Simulation summary

Task: estimate the r2SCAN ΔSCF on r2SCAN+rVV10 geometries result for an O atom (in a molecule with no bond to the surface; bonded to H and C; accepting an H bond from O, donating an H bond to O) of intact adsorbed 2,2,6,6-tetramethyl-3,5-heptanedione (enol) on hydroxylated α-Al2O3(0001) slab carrying 15.3 bridging OH groups per square nanometer of surface (coverage 0.73 per nm²) (remark: not checked against measurements).
Answer: core-level O 1s binding-energy shift (relative to O bonded to H and C in gaseous Hthd) -0.21 eV, initial-state part of the O 1s shift (relative to O bonded to H and C in gaseous Hthd) 0.58 eV and final-state (screening) part of the O 1s shift (relative to O bonded to H and C in gaseous Hthd) -0.79 eV

Q: What does r2SCAN ΔSCF give for an O atom (of a hydroxyl; neighbours Ga at 2.05 Å (which has 6 O), Ga at 2.12 Å (5 O), Ga at 2.19 Å (5 O); H at 0.979 Å; 0.98 Å from the defect) at interstitial H (charge +1; as a hydroxyl; nearest metals Ga at 2.5 Å, Ga at 2.5 Å, Ga at 2.6 Å, Ga at 2.8 Å and Ga at 2.8 Å) in glassy Ga2O3 (remark: a learned potential made the glass; without the cell's charged background, about 0.2 eV higher per unit of positive charge)?
A: The core-electron binding energy shift ΔCEBE of O 1s from the O mean in the defect-free film is 1.17 eV.

Q: What does HSE06 ΔSCF give for an O atom (bonded to 3 Al at 1.73 to 1.94 Å; 2.1 Å from the defect's centre; 2.4 Å into the amorphous Al2O3 from the interface) at an O vacancy (charge +2; 1.9 Å into the amorphous Al2O3 from the interface) in a stack of amorphous Al2O3 on bixbyite In2O3(001) (remark: atoms' shifts narrowly missed their lab check; one small model of the interface; includes a wider rearrangement of the stack)?
A: The O 1s core-level shift relative to the same atom in the defect-free structure is 0.58 eV.

Q: What does LAK ΔSCF on r2SCAN geometries give for an O atom (of a hydroxyl; neighbours In at 2.12 Å (which has 6 O), In at 2.24 Å (4 O), In at 2.50 Å (6 O); H at 1.003 Å; 1.0 Å from the defect) at interstitial H (charge -1; as a hydroxyl; nearest metals Zn at 2.4 Å, In at 2.6 Å, In at 2.9 Å, In at 3.0 Å and In at 3.0 Å) in amorphous In-Zn oxide (In:Zn = 5:1) (remark: a learned potential made the glass; the structure isn't a minimum in HSE06; it may ionize in a larger cell; metals trap two of the electrons, and in HSE06 such forms are almost never as stable as charge +1; includes a lasting rearrangement of the glass; without the cell's charged background, about 0.2 eV higher per unit of positive charge)?
A: The core-electron binding energy shift ΔCEBE of O 1s from the O mean in the defect-free film is 1.02 eV.

Q: What does PBEsol ΔSCF on r2SCAN geometries give for an O atom (bonded to 3 Hf at 2.03 to 2.29 Å; 3.3 Å from the defect's centre; 4.4 Å into the amorphous HfO2 from the electrode's outer plane) at interstitial O (1.8 Å into the amorphous HfO2 from the electrode's outer plane) in a stack of amorphous HfO2 layer between (001)-oriented Ti3AlC electrodes (remark: atoms' shifts narrowly missed their lab check; one small model of the interface; the stack's own moments are left out)?
A: The O 1s core-level shift relative to the same atom in the defect-free structure is 0.31 eV, the contribution of initial-state effects to the oxygen 1s XPS shift compared with the same atom without the defect is 0.29 eV and the core-hole screening contribution to the O 1s shift with respect to the same atom in the absence of the defect is 0.02 eV.

Task: estimate the HSE06 ΔSCF on r2SCAN geometries result for an O atom (neighbours In at 2.09 Å (which has 4 O), In at 2.17 Å (6 O), In at 2.19 Å (5 O), In at 2.27 Å (6 O)) in amorphous multicomponent oxide with In, Ga and Zn cations in a mole ratio of 4:1:1 (defect-free, quenched sample 7) (remark: not checked against measurements; a learned potential made the glass).
Answer: core-electron binding energy shift ΔCEBE of O 1s from the O mean in the defect-free film 0.44 eV

Task: estimate the r2SCAN ΔSCF on r2SCAN+rVV10 geometries result for an O atom (in C3H10AlN2O; bonded to C and Al; accepting 2 H bonds from N) of the adsorbed product of the step N-AlMe(OiPr)* + N2H4 → N-Al(OiPr)(NHNH2)* + CH4 (earlier: AlMe2(OiPr) monomer binds at N-H and loses Me as CH4) on AlN(10-10), with one NH2 on each top Al and one H on each top N (coverage 1.08 per nm²) (remark: not checked against measurements; the product may have lower forms).
Answer: shift in oxygen 1s binding energy from that of oxygen bonded to carbon and aluminum in dimethylaluminium isopropoxide vapour -1.62 eV, initial-state part of the O 1s shift (relative to O bonded to C and Al in gaseous AlMe2(OiPr)) -0.46 eV and final-state (screening) part of the O 1s shift (relative to O bonded to C and Al in gaseous AlMe2(OiPr)) -1.16 eV

Q: What does r2SCAN ΔSCF give for an O atom (neighbours Ga at 1.82 Å (which has 4 O), Ga at 2.08 Å (4 O), In at 2.15 Å (6 O), In at 2.27 Å (6 O); 2.36 Å from the defect) at an O vacancy (charge 0; the missing O was bonded to 1 In and 2 Ga; nearest metals In at 1.5 Å, Ga at 1.8 Å, Ga at 2.5 Å, Ga at 3.0 Å and Ga at 3.6 Å) in amorphous indium gallium oxide with an atomic In:Ga ratio of 1:1 (remark: not checked against measurements; a learned potential made the glass)?
A: The core-electron binding energy shift ΔCEBE of O 1s from the O mean in the defect-free film is 0.44 eV.